crystal  space group  system  method  remark  result
hcp cobalt metal  P63/mmc  substitutional Mg atom (Mg_Co)  RPBE  -  solute local moment -0.1 μB; defect-induced magnetic moment change ΔM -2.8 μB
hcp-Ru STGB (10-13)[1-210] with Cl solute  -  Ru-site substitution, d = 3.6 Å from the GB plane, GB area per solute 0.67 nm²  r²SCAN  this method missed its lab check  E_seg relative to a substitutional site in bulk Ru (negative if bound) -0.13 eV
Ba3Zr2O7 in the Ruddlesden-Popper structure  -  (001) film at +2% biaxial strain, space group Cmcm  r2SCAN+rVV10  not checked against measurements  energy cost of straining the stress-free cell 128.3 meV per formula unit; ½(σ11 + σ22) in the film plane (positive when tensile) 5.1 GPa
a-InGaZnO4 at a low density of 4.75 g/cm³  -  O atom (bonded to 2 Ga and 1 Zn; 3.98 Å from the defect) at an O vacancy (charge 0; the missing O was bonded to 2 In, 1 Ga and 1 Zn; nearest metals Ga at 2.0 Å, Zn at 2.5 Å, In at 2.6 Å, In at 2.9 Å and Zn at 3.3 Å)  HSE06 on r2SCAN geometries  such values missed their lab check; a learned potential made the glass  ¹⁷O QCC (C_Q) 5.46 MHz
clean GaAs(110)  -  recoil ejection of As from the surface, kick 25° from the outward normal at a random open azimuth to the As atom, which has 3 As-Ga bonds to the surface and is outermost, 1.35 nm² cell at 0 K, one trajectory after a recoil of 9.215 eV  r2SCAN molecular dynamics  -  As rise (t = 12.41 fs) 0.54 Å; As rise (t = 24.53 fs) 1.02 Å; As rise (t = 38.1 fs) 1.50 Å; As rise (t = 56 fs) 2.04 Å; As rise (t = 75.51 fs) 2.55 Å; As rise (t = 96.64 fs) 3.02 Å
Na atom occupying an Ta site in amorphous Ru50Ta50  -  unweighted average over sites  r²SCAN  this method missed its lab check; a learned potential made the glass; some hops differ from the host atom's; only 1 site gave a value; sites were chosen for an easy hop of the host's atom  vacancy-mechanism activation energy referenced to Ta self-diffusion, ΔEm − Eb with Eb positive for attraction -1.16 eV
Mn substituting for one W atom at a depth of 4.4 Å in W(110)  -  -  rev-vdW-DF2  -  height of Mn relative to the top atomic plane of the clean surface -4.45 Å; distance of Mn from the ideal lattice position 0.03 Å; distance between Mn and the closest W atom 2.71 Å; atoms-in-molecules (AIM) charge of manganese 0.16 e; change in the slab's magnetic moment 2.2 μB; maximum relaxation distance of any host atom 0.05 Å
elemental silicon  Fd-3m  1/2⟨110⟩{001} edge dislocation, Burgers vector 1/2⟨110⟩, line along ⟨110⟩, glide plane (001), core structure: 5/7 ring, dipole array with cores 19 Å apart  dielectric-dependent r2SCAN hybrid on r2SCAN geometries  the same calculation in HSE06 missed its lab check; the crystal between the cell's cores is strongly sheared  highest occupied level relative to the bulk VBM (bulk band gap 1.14 eV) 0.23 eV; LUMO energy above the bulk valence-band edge, with a bulk bandgap of 1.14 eV 0.91 eV
the gas-phase ion-pair formation e⁻ + AlH2(vinyl) → AlH(vinyl)⁺ + H⁻ + e⁻  -  -  r2SCAN-D4//ωB97X-D3(BJ)  not checked against measurements  thermochemical reaction threshold ΔE(0 K) 9.55 eV
low-cristobalite SiO2(101) with 4.9 single silanol groups per square nanometre  -  reaction Hf-O-H* + AlMe3 → Hf-O-AlMe2* + CH4 (next cycle's ligand exchange; following O-H* + HfCl4 → O-HfCl3* + HCl and then O-HfCl3* + H2O → O-HfCl2(OH)* + HCl and then O-HfCl2(OH)* + H2O → O-HfCl(OH)2* + HCl and then O-HfCl(OH)2* + H2O → O-Hf(OH)3* + HCl; the grafted Hf is bonded to one O and one OH of the surface), lateral cell area of 1.63 nm²  RPBE//r2SCAN+rVV10  not checked against measurements  reactant adsorption energy (negative if bound) -0.48 eV; net reaction energy including product desorption, from separated reactants to separated products -1.58 eV; reaction energy at the most stable site found, from separated reactants to separated products -1.93 eV; E_rxn with the gaseous product still adsorbed, relative to the separated reactants -1.46 eV; energy of desorption of the gaseous product -0.12 eV
SrRuO3/t-BaTiO3 (P4mm)/SrRuO3 (001) junction with SrO-terminated electrodes at zero bias (short circuit)  -  17 cation layers, TiO2-terminated, -0.6% biaxial strain, cubic perovskite SrRuO3 strained to match the film, abrupt interfaces, single domain  r2SCAN+rVV10  not checked against measurements  minor principal strain imposed on the electrode to fit the film (positive in tension) 0.6 %; major principal strain imposed on the electrode to fit the film (positive in tension) 0.6 %
initially bare α-Al2O3(0001), after adsorbing 15.3 HCl per nm²  -  removal of one surface atom as H2O(g), 1.37 nm² cell  RPBE//r2SCAN+rVV10  not checked against measurements; a rebuilt layer, which a real surface needn't reach; an upper bound  minimum removal energy over the sites sampled, any ligands coming from the surface 0.91 eV